DFT results

With PW91, we obtain for the (111) surface of L12 PtNi3 in Pm-3m (4.2 Å film) a DOS within ~0.2 eV of EF of 1.840 states/eV per atom, a spin polarisation in the vicinity of the Fermi level of -79.13 % and a maximum spin magnetic moment on a single atom of 0.764 μ_B. With vdW-DF-cx, we obtain for the (100) face of NbTaCTe in Imm2 (4.8 Å film) a DOS within ~0.2 eV of EF of 0.837 states/eV per atom.